Simulation summary

FeAs2O in Pmc21, no. 26, neutral copper in an interstitial position, pure-element reservoirs, 32-atom supercell by HSE (remark: doubtful: it includes the strain energy of another functional's geometry) → defect formation energy 1.59 eV
permingeatite (Cu3SbSe4), sodium substituting for antimony, substitution level 1/4 by LDA (remark: doubtful: it includes the strain energy of another functional's geometry) → substitution energy -0.21 eV
Mn4Co3Ni in P4/mmm, no. 123, (110) surface, 8.0 Å thick layer by r2SCAN+rVV10 → work function 4.41 eV
YbNi2Si2 in I4/mmm, no. 139, (100) surface, 5.8 Å thick layer by r²SCAN → mean distance to the nearest neighbour 2.370 Å, distance between the film's outermost nuclei 4.089 Å, shortest distance between two atoms 2.187 Å
Pt3Al in Pm-3m, (311) surface, 7.0 Å film by HSE → work function 5.16 eV
MnZnF4 in P21/c, no. 14, (010) surface, 4.8 Å thick layer by PBEsol+SOC (remark: not the ground state; doubtful: it includes the strain energy of another functional's geometry) → surface energy 0.49 J/m2
MgSb2F8, sheet by r²SCAN → ionization energy 7.17 eV
molybdite (molybdenum trioxide), zirconium substituting for molybdenum, 12.5% Zr doping by r2SCAN+rVV10 → mean distance from the doped site to its 4 nearest neighbours 2.063 Å, change in volume per atom -2.607 %
NaCl-type indium monoselenide by r²SCAN → volume 25.2 Å³/atom
thortveitite-type indium disilicate, lead substituting for indium, substitution level 1/6 by evGW0@r2SCAN → theoretical widest gap near the Fermi level 2.464 eV, theoretical gap between filled and empty levels 1.955 eV
ordered Ga0.4Al0.6As0.6Sb0.4 in Imm2, no. 44, (100) surface, 4.1 Å thick layer by HSE → theoretical smallest direct gap 1.655 eV
ordered Si0.5Sn0.5 in P2/m, no. 10, neutral vacant tin site (next to 3 Si and 1 Sn), in the tin-rich limit, using a cell of 24 atoms by N12 (remark: doubtful: it includes the strain energy of another functional's geometry) → defect formation energy 1.01 eV